DFT results

Compound	Space group	Case	Theory	Result
wolframite-type ScNbO4	-	Nb(Sc) center	DFT-HSE06	spectral width of the emission at T = 300 K (h⁺ capture, initial q = +1) 0.69 eV
anti-Ruddlesden-Popper Ca4Sb2O	I4/mmm	neutral O vacancy, O-rich	r²SCAN+rVV10	formation energy before relaxation 6.98 eV; change in total magnetic moment 0.0 μ_B